α-quartz SiO2 (space group P3_221), defect pair of substitutional tin on the silicon site and substitutional carbon on the silicon site, charge +1, spin 1/2, about C1 symmetry, nucleus: Sn with 4 O at 1.88 to 1.99 Å, part of the defect, 3.41 Å from the atom with the most spin; PBEsol on HSE06 geometries; N↑ − N↓ in the atom's Voronoi cell 0.000 electrons
gas-phase reaction Sr(OiPr)2 → SrH(OiPr) + Me2CO; ωB97M-V//PBE0-D3(BJ) (remark: not checked against measurements); ΔH(298 K) of reaction 203.2 kJ mol⁻¹; reaction free energy at 298 K and 1 bar 149 kJ mol⁻¹; reaction free energy at 500 K and 1 bar 111 kJ mol⁻¹; reaction free energy at 700 K and 1 bar 72 kJ mol⁻¹
Al(N(CH3)2)(CH3)* → Al(CH3)* + N(CH3)2* on the Al-terminated Al3Ti(110) surface; harmonic transition-state theory on r2SCAN+rVV10//rev-vdW-DF2 (remark: the same calculation in rev-vdW-DF2 missed its lab check on barriers); log10(kf/s⁻¹) at 200 °C 4.4; log10(kf/s⁻¹) at 300 °C 6.0; log10(kf/s⁻¹) at 400 °C 7.0; log10 of the reverse rate constant in s⁻¹ at 300 °C, per site at unit coverages 7.6
reaction Ru(C2H5)Cp(CO)2* → RuCp(CO)2* + C2H5* on Ru(0001) precovered with 1.3 (Cp) per nm², surface cell area 1.59 nm²; r2SCAN+rVV10//rev-vdW-DF2 (remark: the same calculation in rev-vdW-DF2 missed its lab check on clean surfaces' barriers); Ea from the adsorbed reactant 0.40 eV; ETS relative to the gas-phase reactant -2.83 eV; difference in gas-referenced transition-state energy between the covered and clean surfaces (covered − clean) 0.08 eV
tetragonal PbTiO3 (space group P4mm), substitutional antimony on the titanium site; r2SCAN with HSE06 band edges (remark: the host's gap is unsure; this method missed its lab check); (+1/-1) CTL above the VBM 2.33 eV; (+1/-1) CTL below the CBM 0.72 eV
HF-treated amorphous InGaZnO4 (bare before treatment, 7.7 HF/nm² adsorbed), removal of one surface atom as GaF3(g), 1.16 nm² surface cell; rev-vdW-DF2//r2SCAN+rVV10 (remark: not checked against measurements; a rebuilt layer, which a real surface needn't reach; an upper bound; one patch of a glass that a learned potential made); removal energy of the most easily removed site found, with surface species providing any ligands 3.31 eV
GeAsSe (space group Pnna), substitutional phosphorus on the selenium site, using elemental reference phases for the atomic chemical potentials; rev-vdW-DF2 with HSE06 band edges (remark: not checked against measurements); E_form (EF at midgap) 1.36 eV; energetically most favorable charge state, Fermi level halfway between VBM and CBM -1 e
amorphous In-Ga-Zn-O (In:Ga:Zn = 5:1:6), 11 non-hydroxyl O atoms (those within 4 Å of the defect) at interstitial H (charge +1; as a hydroxyl; nearest metals Zn at 2.5 Å, In at 2.6 Å, In at 2.7 Å, In at 3.1 Å and Ga at 3.2 Å); r2SCAN (remark: not checked against measurements; a learned potential made the glass; without the cell's charged background, about 0.2 eV higher per unit of positive charge); initial-state contribution to the mean oxygen 1s binding-energy shift from the same atoms in the absence of the defect 0.08 eV
ordered Hf0.5Zr0.5O2 (space group Pc), zinc at an interstitial site, ordered alloy, lowest-energy configuration along the migration path; HSE06 (remark: a rival form or path lies close; not checked against measurements); charge-state +2 relaxation volume, Fermi level pinned to the valence band edge 14.1 Å³; relaxation volume of the defect with charge +2, electron chemical potential at the CBM 17.6 Å³
amorphous Al2O3 with 7.2 OH per 100 Å² of surface, reaction SiMe3Cl → SiMe3* + Cl* (SiMe3Cl = chlorotrimethylsilane), surface cell area 1.11 nm², p = 10 Pa; transition-state theory on optB88-vdW//r2SCAN+rVV10 (remark: r2SCAN+rVV10 missed its lab check on sticking probabilities; one patch of a glass that a learned potential made; the product can fall back, so it assumes a further step that takes 1 s; the slab has a lower form; with estimated vibrations); log₁₀ of the net reaction rate per surface site (s⁻¹) at 150 °C, side reactions ignored -9.4; log₁₀ of the net reaction rate per surface site (s⁻¹) at 250 °C, side reactions ignored -10.4; log₁₀ of the net reaction rate per surface site (s⁻¹) at 350 °C, side reactions ignored -11.1; log₁₀ of the net reaction rate per surface site (s⁻¹) at 450 °C, side reactions ignored -11.5
tin-doped HfO2 in the polar Pca2_1 phase, Sn on 18.8% of cation sites, no applied stress, one SQS realization with cell contents Hf26Sn6O64; HSE06 (remark: not checked against measurements; uncertain, as one strain is very soft); arithmetic mean of the Voigt and Reuss bulk moduli 94 GPa; polycrystalline shear modulus in the Hill approximation 84 GPa
wz-GaN:Zn,Zr with 16.7% Zn and 16.7% Zr as percentages of all cation sites, (0001)-oriented film at 0% biaxial strain, single Ga32Zn8Zr8N48 special quasirandom structure, monodomain; r2SCAN+rVV10 (remark: this method missed its lab check); clamped-film piezoelectric coefficient d33,f along the film normal 6.62 pm/V
Mo(110) with a (2×1) array of threefold-coordinated O adatoms at a coverage of 0.5 ML, aniline adsorbed, 1.12 nm² supercell; r2SCAN+rVV10; supercell dipole moment change due to adsorption, positive when the positive end points to the vacuum 0.59 e Å; ΔΦ_ads -0.95 eV; shift in the adsorption energy due to zero-point vibrations 0.07 eV; entropy of adsorption in the harmonic approximation at 250 °C and 1 bar -186 J/(mol K)
a-Ga-Zn-O (cation ratio Ga:Zn = 5:1), Ga atom (bonded to 5 O; 3.53 Å from the defect) at an O vacancy holding one H (charge +1; as H on metal; the missing O was bonded to 3 Ga; nearest metals Ga at 2.0 Å, Ga at 2.4 Å, Ga at 2.5 Å, Ga at 3.1 Å and Zn at 3.5 Å); r2SCAN (remark: such values missed their lab check; a learned potential made the glass; the sign means little, as η is near 1); ⁷¹Ga quadrupolar coupling constant C_Q 9.0 MHz; EFG tensor asymmetry 0.92
adsorbed Si atom on Si-terminated IrSi(011) (MnP structure), non-reconstructed surface, lowest-γ termination; PBEsol (remark: the same calculation in r2SCAN missed its lab check on pure metals' adatoms; the perfect crystal would probably distort at 0 K; the crystal distorts easily, so it may depend on the cell); migration energy Em for motion along [100] 1.47 eV; migration energy perpendicular to [100] 0.54 eV
organosilicate glass (SiCOH) with two methyl groups to three Si (modelled as Si27C18O45H54), reaction Si-O + HBr → Si-Br + H-O of one molecule with one Si-O bond, at one 1.62 Å bond picked as typical, with the attacked Si bonded to 4 O, and the leaving O to 2 Si at an angle of 139° to the bond; transition-state theory on r2SCAN+rVV10 (remark: not checked against measurements; the glass is a bond-switching model; rough, as the saddle's unstable mode wasn't resolved; no tunnelling or back reaction); pre-exponential factor including the ZPE term at 900 °C (log10 of the value in s⁻¹) 11.6
the gas-phase ion-pair formation e⁻ + Rh(CO)(NO) → Rh(NO)⁻ + CO⁺ + e⁻; B2GP-PLYP-D3(BJ)//ωB97X-D3(BJ) (remark: not checked against measurements; spin-contaminated); thermochemical threshold at 0 K 15.44 eV
polar orthorhombic (Pca21) ZrO2 with Ca on 3.12% of the cation sites and Mo on 3.12% of the cation sites, stress-free, one quasi-random Zr30CaMoO64 cell, single domain, axis 1 the long one and 3 along the polarization as counted from fluorite; r2SCAN+rVV10; clamped-ion term e33^(0) 0.65 C/m2; piezoelectric tensor component e33, internal-displacement contribution -2.52 C/m2; unrelaxed-ion elastic constant C33 420 GPa
gas-phase reaction AlCl2(NEtMe) → AlHCl2 + MeN=CHMe; r2SCAN-D4//PBE0-D3(BJ) (remark: not checked against measurements; the saddle lies below the separated products); enthalpy of activation at 298 K (one step) 124.4 kJ mol⁻¹
P42/nmc tetragonal HfO2, Be on 9.38% of cation sites, compensating O vacancies on 4.69% of O sites, no applied stress, one SQS realization with cell contents Hf29Be3O61; r2SCAN (remark: the same calculation in r2SCAN+rVV10 missed its lab check; the tetragonal cell is distorted, and is tetragonal only on average); mean static relative permittivity at constant strain 29.5; smallest principal component of the clamped static dielectric tensor 19.7; intermediate principal low-frequency dielectric constant at constant strain, ionic plus electronic 24.4; largest principal static dielectric constant at fixed strain 44.5
gas-phase reaction SnEtCl3 → SnHCl3 + C2H4; PBE0-D3(BJ) (remark: not checked against measurements); enthalpy of activation at 298 K (one step) 309.3 kJ mol⁻¹; Δ‡S (one step, 298 K, 1 bar) -18 J/(mol K)
m-ZrO2 (P21/c) with 12.5 cat.% Si clustered on adjacent cation sites, σ = 0, Zr28Si4O64 supercell; PBEsol (remark: not checked against measurements); mean optical dielectric constant 5.05
second transition state in the aqueous cleavage of the Si-O bond of Si(OSiH3)3-OH (a cluster model of SiO2) by two HF, 3 further explicit waters, etchant at 1 mol/L, its parts already together, associative path; at this point: 2 H transfers; ωB97M-V/SMD//B3LYP-D4; WBI of the Si–O bond to the leaving group 0.64; charge of the central Si in Knizia's intrinsic atomic orbital scheme 1.90 e; charge of the departing O atom in the intrinsic atomic orbital basis -0.81 e
bare Co(0001) surface, reaction Ru(tmm)(CO)3 → Ru(tmm)(CO)2* + CO* (Ru(tmm)(CO)3 = tricarbonyl(trimethylenemethane)ruthenium) at a full inhibitor layer of ethanol (bound by EtOH → C2H5O* + ½ H2; 5.4 per nm²), less one molecule per cell,, surface cell area 1.47 nm², p = 10 Pa; transition-state theory on r2SCAN+rVV10 (remark: not checked against measurements; from a constrained structure, not a true saddle; the reference layer relaxed to a lower form; the top may be a constrained point on the way into the layer; with estimated vibrations); log10(ν / s⁻¹) of the reaction out of the adsorbed state at 250 °C 11.7; log10 of the forward rate constant from the adsorbed state (s⁻¹) at 250 °C 2.2
gas-phase dissociative ionization e⁻ + ZnEt(OMe) → Zn(OMe)⁺ + C2H5 + 2 e⁻; B2GP-PLYP-D3(BJ)//ωB97X-D3(BJ) (remark: not checked against measurements); thermochemical threshold at 0 K 11.25 eV
layered hexagonal (held flat) AlN with In on 16.7% of the cation sites, clamped to the wurtzite phase's (0001) plane at +2% biaxial strain, one quasi-random Al40In8N48 cell; LDA (remark: not checked against measurements); unit-cell dimension a 3.216 Å; lattice constant c 4.482 Å
NiAl (space group Pm-3m), N-O pair (N off-centre on a vacant Ni site and O off-centre on a vacant Ni site), CsCl type structure, 108-site supercell, 2.43 Å apart, on lattice sites 2.86 Å apart, sharing 2 host neighbours, N beside 1 Ni and 4 Al, O beside 4 Al; RPBE on rescaled r2SCAN geometries (remark: not checked against measurements; may include binding to the vacancies beside the guests; the interaction reaches far, so further shells and periodic images may matter); binding energy Eb (positive values indicate an attractive interaction) 0.601 eV
parallel-plate capacitor of wurtzite-type Al0.67Sc0.33N(0001) with both Au(111) plates grounded, 8 cation layers thick, ordered alloy with minority cations in zigzag chains, fcc Au strained to match the film, abrupt interfaces, single domain; LDA on r2SCAN+rVV10 geometries (remark: not checked against measurements; an electrode reconstructed); E⊥ in the film (normal to the film plane, negative if opposing P) -3.7 MV/cm
decomposition of adsorbed SiCl2N(C(CH3)(NCH3))(CH3) to adsorbed N,N'-dimethylacetamidinate and adsorbed SiCl2 over the Ru/Si-terminated (110) surface of RuSi in the CsCl structure, Me-amd: N,N'-dimethylacetamidinate; RPBE//rev-vdW-DF2; Ea from the adsorbed reactant 0.50 eV
CCHCHCCHCHCH2CO* → CCHCHCCHCHCHCO* + H* on Rh(211); harmonic transition-state theory on rev-vdW-DF2 (remark: this method missed its lab check on barriers); log10(kf/s⁻¹) at 200 °C 6.0; log10(kf/s⁻¹) at 300 °C 7.2; log10(kf/s⁻¹) at 400 °C 8.1; log10 of the reverse rate constant in s⁻¹ at 300 °C, per site at unit coverages 5.1
Hf-doped rocksalt Al0.75Sc0.25N with Hf on 18.8% of cation sites and charge-compensating cation vacancies on 6.25%, no applied stress, one SQS realization with cell contents Al24Sc12Hf9N48; LDA (remark: not checked against measurements); unit-cell dimension a 4.253 Å
electron-impact cracking of TeF5 gas to TeF4⁺ + F + 2e⁻; r2SCAN-D4//ωB97X-D3(BJ) (remark: not checked against measurements); thermochemical threshold at 0 K 13.91 eV